* LiLa₅Si₄ON₁₀ (No. 1): r2SCAN shifted to the HSE06 gap refractive index at long wavelengths 2.35, electronic permittivity 5.51, refractive index at 589 nm 2.44, birefringence at long wavelengths 0.088, birefringence at 589 nm 0.106, Abbe number 19
* LaMgIn (Imma): r²SCAN interband ε2 (3 eV) 10, interband ε2 (5 eV) 6.6
* Mo₃MnB₄ (No. 25): r²SCAN reflectance (450 nm) 49 %, reflectance (550 nm) 56 %, reflectance (633 nm) 57 %, reflectance (650 nm) 58 %
* CaMgPuO₆ (No. 163): r2SCAN shifted to the HSE06 gap with spin–orbit coupling refractive index at long wavelengths 2.22, electronic permittivity 4.95, refractive index at 589 nm 2.89, birefringence at long wavelengths 0.116, birefringence at 589 nm 0.200, onset of direct absorption at 1 per μm 1.99 eV